First-principles data

ordered In0.5Al0.5N in P3m1, under biaxial strain of +1.5% in the (0001) plane, other dimensions fixed by revPBE → reciprocal of the direction-averaged inverse hole effective mass 0.381 mₑ
Ca2TiSnO6 in Fm-3m, lattice fixed to that of Sr2TiSnO6 by PBEsol (remark: doubtful) → reciprocal of the direction-averaged inverse hole effective mass 1.127 mₑ
Ba2SrHfTi2O9 in Cmmm by vdW-DF (remark: doubtful) → reciprocal of the direction-averaged inverse hole effective mass 1.308 mₑ
HfWO5 in Pmn21, [100] axis strained by -1.5%, remaining dimensions unchanged by PBEsol (remark: doubtful) → reciprocal of the direction-averaged inverse hole effective mass 1.540 mₑ